Computed values

Q: What does r2SCAN + T-matrix and Boltzmann transport give for an interstitial H atom (H_i) in 3C-SiC in F-43m (charge +1, no free-carrier scattering, 1e20 defects/cm³) (remark: this method missed its lab check on dopants that give free carriers; the defect's scattering is probably a little low; rough, as an atom is too loosely held to be harmonic; its structure depends on the supercell's size)?
A: The lattice thermal conductivity at 300 K (free paths limited by boundaries to 20 nm) is 33.1 W/(m K), the lattice thermal conductivity at 300 K (free paths limited by boundaries to 100 nm) is 82.2 W/(m K) and the lattice thermal conductivity at 300 K (free paths limited by boundaries to 1000 nm) is 147 W/(m K).

Task: estimate the PBE0-D4//rev-vdW-DF2 result for Ti(C12H23P)2Cl4 (solid, SMILES for C12H23P: C1CCC(PC2CCCCC2)CC1) (molecular crystal, space group P21/c, 2 formula units per primitive cell) (remark: the same calculation in rev-vdW-DF2 missed its lab check on differences between like compounds).
Answer: static sublimation energy (no vibrations) 173.5 kJ/mol, sublimation enthalpy at 298 K (estimated as the static energy minus 2RT) 168.5 kJ/mol and D4 dispersion part of the static sublimation energy 194.4 kJ/mol